Calculated properties

When Pd8PtGe2 (C2/m) is calculated with r²SCAN, the σ_abs/V for a small spherical nanoparticle in water at λ = 400–700 nm is 18 μm²/μm³ and the σ_abs/V for a small spherical nanoparticle in water at λ = 700–1350 nm is 4.2 μm²/μm³.
When CsCd2Cl5 (Cmcm) is calculated with r²SCAN+rVV10, the volume per atom is 27.5 Å³ per atom.